Calculated properties

[r²SCAN] NaMgBO3 in C2/m: enthalpy of formation = -2.62 eV/atom
[r²SCAN] monazite-type calcium selenate(011) in P2₁/c: E_surf = 0.35 J m-2
[r2SCANh] ZrNbO₄ (zirconium niobium oxide) in C2/m: computed energy gap = 1.01 eV
[r²SCAN] Ac₄GeSe₃ in I4/mmm: bulk elastic modulus = 62 GPa